Calculated properties

Crystal  Space group  Method  Lowest optical phonon at the zone centre (negative if imaginary) [cm⁻¹]
Mn-Fe-Co compound MnFe2Co  P3m1  MEAM (force field)  89.29
Ta2VC3  Immm  PET-OMat-S (machine-learned potential)  86.92
bismuth ruthenium oxide BiRuO3  R3c  DFT (PBE)  73.47
Hf4AuZn  C2/m  PET-OMat-S (machine-learned potential)  39.63
Ge2SeSnTe2  P3m1  DFT (LDA)  54.45
indium gallium aluminum phosphide In3GaAlP5  Imm2  SevenNet-0 (machine-learned potential)  53.75
titanium platinum nickel silicide Ti2PtNiSi2  Pmc2_1  PET-OMat-S+D3(BJ) (machine-learned potential)  104.7
MgSiO3  C2/m  DFT (PBE)  141.8